crystal & symmetry & method & total magnetic moment per atom [μB/atom] \\
\hline
Ba4Mn3O9 & Imm2 & r2SCAN meta-GGA & 0.00 \\
HgPdF$_4$ & P4/mbm, #127 & r2SCAN meta-GGA & 0.00 \\